1. c-GaN with 10^15 cm⁻³ of Mg incorporated during growth (1020 °C, anion share 1, 10^−2 bar hydrogen) and a subsequent anneal at 975 °C: our DFT code (r²SCAN) (remark: hydrogen from H2 or its compound with the anion, whichever gives it the lower chemical potential) E_F at 300 K 0.297 eV, acceptor level measured from the valence-band edge 0.127 eV
2. SnO2 with 40% GeO2, doped with 10^15.8 cm⁻³ Ga, grown at 1000 °C with anion share 0.9 and 10^0 bar of hydrogen, annealed at 1000 °C: VASP (PBEsol with hybrid band edges) (remark: hydrogen from H2 or its compound with the anion, whichever gives it the lower chemical potential) E_F at 300 K 0.848 eV, log₁₀(solubility/cm⁻³) 18.21, μ − μ_sat -1.16 eV
3. GeO2 grown in a hydrogen ambient (10^0 bar, 1100 °C, anion share 1) with Ga at a doping level of 10^16 cm⁻³ and given a post-growth anneal at 1000 °C: our DFT code (r²SCAN) (remark: hydrogen from H2 or its compound with the anion, whichever gives it the lower chemical potential) E_F at 300 K 0.217 eV, log₁₀(solubility/cm⁻³) 20.53, μ − μ_sat -2.18 eV
4. ZnO grown in a hydrogen ambient (10^0 bar, 1200 °C, anion share 1) with Li at a doping level of 10^19.7 cm⁻³ and given a post-growth anneal at 900 °C: our DFT code (r²SCAN) (remark: hydrogen from H2 or its compound with the anion, whichever gives it the lower chemical potential) E_F at 300 K 0.0883 eV, log₁₀(solubility/cm⁻³) 21.08, μ − μ_sat -0.794 eV